{"compound": "Ga vacancy with added 3 H near the interface of amorphous SiO2 on amorphous InGaZnO4 (model 2)", "system": "depth in a-InGaZnO4 = 2.4 Å, relative to interface 1", "method": "TASK", "remark": "one site in one model; one charge is only metastable; the glass itself may hold the carrier; includes a wider rearrangement of the stack; the same calculation in HSE06 missed its lab check", "Et − Ev (+1/0), a-InGaZnO4 [eV]": -0.92}
{"compound": "an O vacancy with added S near the interface of amorphous Al2O3 on amorphous InGaZnO4", "system": "2.4 Å into the amorphous InGaZnO4 from interface 1", "method": "HSE", "remark": "one site in one model; a metastable level; the glass itself may hold the carrier; this method missed its lab check", "Et − Ev (+1/0), a-InGaZnO4 [eV]": 0.79}
{"compound": "V_O near the a-HfO2/a-InGaZnO4 interface", "system": "at a depth of 0.7 Å in amorphous InGaZnO4 from interface 1, with 1 Hf, 1 In and 1 Zn nearest neighbors", "method": "r²SCAN", "remark": "one site in one model; one charge is only metastable; the glass itself may hold the carrier; a nearby site is lower; a lower state of another sort isn't counted; a lower structure may be missing; the same calculation in HSE06 missed its lab check", "Et − Ev (+2/+1), a-InGaZnO4 [eV]": 1.77, "Et − Ev (+2/0), a-InGaZnO4 [eV]": 1.57}